## Mg2Sc2N2SO in I4/mmm
PBEsol+D3(BJ)-ATM results
remark: doubtful
relative permittivity εr (electronic contribution, averaged over directions): 8.383
isotropically averaged refractive index n(λ → ∞): 2.895

## cubic Sr3YO in Pm-3m
SevenNet-l3i5 (machine-learned potential) results
volume: 31.9 A^3/atom

## tetragonal AgNiSn in P4/nmm
DFT (LDA) results
DOS within ~0.2 eV of EF: 0.594 states/eV per atom

## orthorhombic In4NAs3 in Amm2
DFT-r2SCAN results
volume: 24.8 A^3/atom